Computed values

AlGeP (space group P3m1), (01-13) surface | r2SCAN (remark: may be polar) | surface energy: 1.13 J/m2
CaF₄Rb₂ (space group I4/mmm, no. 139) | diffusion Monte Carlo on cohesion (with LDA's fixed nodes) | cohesive energy by diffusion Monte Carlo: 4.44 eV per atom
CuO₄Y₂ (space group Cmce, no. 64) | r2SCAN+U | largest atomic moment: 0.57 μB | magnetisation: 0.00 T | lead of parallel spins over the best other order: -157 meV per magnetic atom
B₆CaNi₁₂ (space group R-3m, no. 166) | r2SCAN | mean linear thermal expansion at 300 K in the full quasi-harmonic approximation by r2SCAN: 9.4 10⁻⁶/K | share of the positive part of the expansion at 300 K that modes with a negative Grüneisen parameter cancel, by r2SCAN: 0.00 %
FeGeTa (space group Pnma, no. 62) | PBEsol | shear modulus: 101 GPa | Young's modulus: 264 GPa
CV₃ (space group P6₃22, no. 182) | r2SCAN | formation energy: -0.32 eV/atom
Ba2O(SO4) (space group I4/mcm) | the RPA on formation and cohesion (on r2SCAN's orbitals) | formation energy by the RPA: -2.32 eV per atom | cohesive energy by the RPA: 4.65 eV per atom
Al₃Fe₄Ti₂ (space group P-3m1, no. 164) | r2SCAN | bulk modulus: 159 GPa
CaSn₄Te₅ (space group R-3m, no. 166) | r2SCAN+rVV10 | theoretical least direct gap: 0.42 eV
HgMg₂Se₄Zn (space group I-42m, no. 121) | the Wannier-Mott model (on r2SCAN's masses and permittivity) (remark: by the Wannier-Mott model) | binding energy of the lowest singlet exciton on G0W0's levels: 0.0426 eV
Sr3Zn2P4 (space group C2/m) | LAK | formation energy: -0.99 eV/atom
C₂GaSnV₄ (space group P-6m2, no. 187) | r2SCAN | centre of the filled V d states: -2.60 eV
Ca2NdFeO6 (space group Pc), (111) surface | r2SCAN (remark: may be polar) | surface energy: 1.09 J/m2
C₂MoY (space group Pnma, no. 62) | the RPA on the rivals' mixture (on r2SCAN's orbitals) | energy above the rivals' mixture by the RPA: 26 meV per atom
B₂GdNi₂ (112) surface (space group I4/mmm, no. 139) | r2SCAN | work function: 3.83 eV
As₂BaPb₂ (0001) surface (space group R-3m, no. 166) | r2SCAN+rVV10 | surface energy: 0.25 J/m2